First-principles data

zinc-blende CdSe, uniaxial [110] strain of +1%
functional: rVV10
strain energy Es: 0.285 meV atom⁻¹
axial stress under uniaxial loading (tensile positive): 0.366 GPa

Mo4GaSe8 (F-43m), +1.6% biaxial strain in the (001) plane
functional: DFT-PBEsol
strain energy Es: 3.897 meV atom⁻¹
average in-plane normal stress (+ tensile, − compressive): 2.053 GPa

NbRuCo (Imma, orthorhombic), biaxially strained by +2% in the (100) plane
functional: PET-OMat-S (machine-learned potential)
strain energy Es: 11.48 meV atom⁻¹
average in-plane normal stress (+ tensile, − compressive): 6.113 GPa

Re3S4Cl (P-1, triclinic), biaxially strained by -1.5% in the (001) plane
functional: PET-OMAD-S+D3(BJ) (machine-learned potential)
strain energy Es: 4.055 meV atom⁻¹
average in-plane normal stress (+ tensile, − compressive): -2.474 GPa

zinc-blende InP, uniaxial [001] strain of +2.4%
functional: PET-OMat-S+D3(BJ) (machine-learned potential)
strain energy Es: 2.598 meV atom⁻¹
axial stress under uniaxial loading (tensile positive): 1.372 GPa

Ga4AlP2As3 (R3m), -1.5% biaxial strain in the (0001) plane
functional: GFN1-xTB (tight binding)
strain energy Es: 4.468 meV atom⁻¹
average in-plane normal stress (+ tensile, − compressive): -2.144 GPa

Ag2ClBr (R-3m), +1.5% biaxial strain in the (0001) plane
functional: revPBE+D3(BJ)
strain energy Es: 0.675 meV atom⁻¹
average in-plane normal stress (+ tensile, − compressive): 0.339 GPa

Ba2ScTaO6 (P4/mmm), +1% uniaxial strain along [100]
functional: rSCAN
strain energy Es: 1.110 meV atom⁻¹
axial stress under uniaxial loading (tensile positive): 2.761 GPa

MoSeS (C2/m, monoclinic), biaxially strained by -2% in the (100) plane
functional: PBE+D3(BJ)
strain energy Es: 12.39 meV atom⁻¹
average in-plane normal stress (+ tensile, − compressive): -5.337 GPa

AlN (Fm-3m, cubic), biaxially strained by -2% in the (001) plane
functional: DFT-PBEsol
strain energy Es: 11.50 meV atom⁻¹
average in-plane normal stress (+ tensile, − compressive): -11.72 GPa

Co2PtNi2 (R3m, rhombohedral), under biaxial strain of +2.4% in the (0001) plane, other dimensions fixed
functional: DFT-PBEsol
remark: doubtful
strain energy Es: 23.06 meV atom⁻¹

WMo3S8, 2D form, uniaxial ε = +1.5% along the shortest lattice translation
functional: DFT-PBEsol
strain energy Es: 2.436 meV atom⁻¹
uniaxial membrane stress (negative in compression): 1.927 N/m